Computed values

compound  space group  method  result
Ni4Cu3Si  I4/mmm  r2SCAN meta-GGA  unscreened Drude plasma frequency ħω_p 5.43 eV; smallest principal Drude plasma energy ħω_p 4.80 eV; lowest plasmon frequency 16.01 eV; plasmonic figure of merit −ε′/ε″ at 633 nm 0.52; solar absorptivity of the opaque material 35 %; visible light transmittance of a 10 nm film 27 %
Ca₂Au₂Bi intermetallic  P4/mbm  r2SCAN+rVV10  unscreened Drude plasma frequency ħω_p 5.26 eV; smallest principal Drude plasma energy ħω_p 4.26 eV; lowest plasmon frequency 2.61 eV; width of the transparent region above the plasmon frequency 0.00 eV; plasmonic figure of merit −ε′/ε″ at 633 nm 0.10; solar absorptivity of the opaque material 36 %
lanthanum magnesium platinum silicide (LaMgPt₂Si₂)  P3̄m1  r2SCAN meta-GGA  unscreened Drude plasma frequency ħω_p 5.12 eV; smallest principal Drude plasma energy ħω_p 3.38 eV; lowest plasmon frequency 15.05 eV; solar absorptivity of the opaque material 44 %; visible light transmittance of a 10 nm film 36 %; spectral extent of optical hyperbolicity 0.00 eV
Y₆SbP₃S₂  C2/m  r2SCAN meta-GGA  unscreened Drude plasma frequency ħω_p 4.05 eV; smallest principal Drude plasma energy ħω_p 3.81 eV; lowest plasmon frequency 16.63 eV; solar absorptivity of the opaque material 62 %; visible light transmittance of a 10 nm film 59 %; spectral extent of optical hyperbolicity 0.00 eV
magnesium ruthenium phosphide (MgRu₆P₄)  P6̄m2  r2SCAN meta-GGA  unscreened Drude plasma frequency ħω_p 3.29 eV; solar absorptivity of the opaque material 45 %; visible light transmittance of a 10 nm film 22 %; mean interband ε″ (800–2500 nm) 37
La₂Mg₂Al₁₅ intermetallic  R3̄m  r2SCAN meta-GGA  unscreened Drude plasma frequency ħω_p 4.96 eV; smallest principal Drude plasma energy ħω_p 4.49 eV; lowest plasmon frequency 13.91 eV; plasmonic figure of merit −ε′/ε″ at 633 nm 0.90; solar absorptivity of the opaque material 21 %; visible light transmittance of a 10 nm film 12 %
CaMg4Pd2  P42/mnm  r2SCAN meta-GGA  unscreened Drude plasma frequency ħω_p 5.59 eV; smallest principal Drude plasma energy ħω_p 5.32 eV; lowest plasmon frequency 10.24 eV; plasmonic figure of merit −ε′/ε″ at 633 nm 1.5; solar absorptivity of the opaque material 24 %; visible light transmittance of a 10 nm film 39 %
yttrium tin sulfide (Y₅SnS₅)  C2/m  r2SCAN+rVV10  unscreened Drude plasma frequency ħω_p 2.84 eV; smallest principal Drude plasma energy ħω_p 2.51 eV; lowest plasmon frequency 1.02 eV; width of the transparent region above the plasmon frequency 0.06 eV; solar absorptivity of the opaque material 71 %; visible light transmittance of a 10 nm film 59 %
AgZn8  I4/mmm  r2SCAN meta-GGA  unscreened Drude plasma frequency ħω_p 9.44 eV; smallest principal Drude plasma energy ħω_p 9.13 eV; lowest plasmon frequency 11.53 eV; plasmonic figure of merit −ε′/ε″ at 633 nm 2.9; solar absorptivity of the opaque material 11 %; visible light transmittance of a 10 nm film 21 %
SrNi₂Ir intermetallic  R3̄m  r2SCAN meta-GGA  unscreened Drude plasma frequency ħω_p 3.47 eV; smallest principal Drude plasma energy ħω_p 1.65 eV; lowest plasmon frequency 7.50 eV; plasmonic figure of merit −ε′/ε″ at 633 nm 0.26; solar absorptivity of the opaque material 46 %; visible light transmittance of a 10 nm film 26 %
yttrium tin selenide (Y₆SnSe₅)  C2/m  r2SCAN+rVV10  unscreened Drude plasma frequency ħω_p 4.33 eV; smallest principal Drude plasma energy ħω_p 4.23 eV; lowest plasmon frequency 15.65 eV; solar absorptivity of the opaque material 49 %; visible light transmittance of a 10 nm film 55 %; spectral extent of optical hyperbolicity 0.00 eV
uranium tin nitride (USnN)  P4/nmm  r2SCAN meta-GGA  unscreened Drude plasma frequency ħω_p 3.94 eV; smallest principal Drude plasma energy ħω_p 1.38 eV; lowest plasmon frequency 14.91 eV; plasmonic figure of merit −ε′/ε″ at 633 nm 0.13; solar absorptivity of the opaque material 45 %; visible light transmittance of a 10 nm film 30 %